formula  space group  system  method  remark  result
Sr8V6O19  Amm2  (001) surface  DFT (r2SCAN)  -  surface energy 0.7 J/m²
Cu2HgGeTe3Se  Cm  -  hybrid DFT (HSE06)  -  complexity factor of the holes in HSE06 0.9; hole mass in HSE06, in the lightest direction 0.18 mₑ; hole mass in HSE06, in the heaviest direction 0.72 mₑ; least vertical distance from the holes' band to the next, near its edge, in HSE06 0.06 eV; assured complexity factor of the holes in HSE06 0.9; assured density-of-states mass of the holes in HSE06 0.33 mₑ
HgCd2Se2S  Cmc21, orthorhombic  -  r2SCAN with spin-orbit coupling  -  valley splitting of the valence edge in r2SCAN 0.000 meV
antiperovskite Ti3TlN  -  neutral nitrogen vacancy (VN)  DFT (r2SCAN)  -  change of the net moment by a vacancy 0.32 μB
ilmenite-type MgGeO3  -  -  G0W0 with the Bethe-Salpeter equation (from r2SCAN)  -  energy of the lowest direct exciton by G0W0 and the Bethe-Salpeter equation 6.81 eV; calculated binding energy of the exciton that the optical gap counts 0.41 eV
Nb2W3Mo4 (10-11) surface  P-3m1, trigonal  -  DFT (r2SCAN)  -  surface energy 3.3 J/m²
BiPd3O6  Cmmm, orthorhombic  neutral oxygen vacancy (VO)  r2SCAN with the RPA's correction  -  energy of a vacancy of O with the RPA's correction 1.31 eV
CeCoGa  C2/m, monoclinic  -  DFT (PBEsol)  -  bulk modulus 98 GPa
MgHg3S4  P-43m  -  DD-r2SCANH with spin-orbit coupling  -  calculated band gap 1.5 eV
LuBiO4 (110) surface  P2/c, monoclinic  -  DFT (r2SCAN)  -  surface energy 1.1 J/m²
SrAu5In  I-4m2  (110) surface  BEEF-vdW, on RPBE's structures  -  adsorption energy of H by BEEF-vdW 0.22 eV; adsorption energy of O by BEEF-vdW 0.57 eV; adsorption energy of H less that of O by BEEF-vdW -0.35 eV
Nb4Ni5Sn5  I-4  (121) surface, no spin  DFT (r2SCAN)  may be polar  surface energy 1.9 J/m²